Computed values

In2Al3As4Sb (space group Imm2) by DFT (r2SCAN) → bulk modulus 64 GPa
HfZrCuAuSn4 (space group Pmm2, #25) by MACE-MPA-0 (machine-learned potential) → bulk modulus 105 GPa
Nb2Os3Co (space group R-3m) by MACE-MPA-0 (machine-learned potential) → bulk modulus 290 GPa
rock-salt yttrium monoxide by DFT (PBEsol) → bulk modulus 157 GPa
Cd2Zn5Se7 (space group R3m, #160) by Stillinger-Weber (force field) → bulk modulus 62 GPa
LaFe2Ge (space group P63/mmc) by DFT (PBEsol) → bulk modulus 104 GPa
TiOF2 (titanium oxyfluoride) (space group Cmmm, #65), in the NbOF2 lattice by MACE-MPA-0 (machine-learned potential) → bulk modulus 58 GPa
CuIrNiAl (space group Pmmm, #47) by hybrid DFT (HSE06) → bulk modulus 209 GPa
RbKLiP (space group P63mc, #186) by PET-OMat-S (machine-learned potential) (remark: doubtful: it relaxed to a cell whose proportions differ from the given one's by over 8%) → bulk modulus 10 GPa
Mn3Fe2Co2 (space group R3m, #160) by SevenNet-0 (machine-learned potential) → bulk modulus 266 GPa
Y2BiSe (space group Fd-3m, #227) by PET-OMat-S (machine-learned potential) → bulk modulus 64 GPa
Zr3GeP (space group Cmcm, #63) by PET-OMAD-S (machine-learned potential) → bulk modulus 117 GPa
TaCu2 (space group Fd-3m, #227) by DFT (r2SCAN) → bulk modulus 191 GPa
VPO5 (vanadyl phosphate) (space group C2/c, #15) by DFT (PBEsol) → bulk modulus 79 GPa
CoAg3 (space group Pm-3m) by DFT (PBEsol) → bulk modulus 130 GPa
ordered Si0.5Sn0.5 (space group P-4m2, #115) by DFT (r2SCAN) → bulk modulus 63 GPa